Q: What does HSE06 give for the point defect Co_Y[0] in tetragonal Y2RuCoSi2 (P-4m2) (24-atom cell)?
A: The density of states within about 0.4 eV of the Fermi level is 0.410 states/eV per atom, the spin polarisation near the Fermi level is -6.47 %, the net spin moment of the cell is 3.719 μB and the largest spin moment on one atom is 2.066 μB.

Task: estimate the PBEsol result for La3Ru (Pnma).
Answer: density of states within about 0.4 eV of the Fermi level 1.139 states/eV per atom

Task: estimate the PBEsol result for the point defect V_N[0] (site 2 of 2) in trigonal In4N2PAs (P3m1) (32-atom cell).
Answer: density of states within about 0.4 eV of the Fermi level 0.165 states/eV per atom

Q: What does HSEsol give for Hf2IrNi3Si4 (P-4m2)?
A: The density of states within about 0.4 eV of the Fermi level is 0.225 states/eV per atom.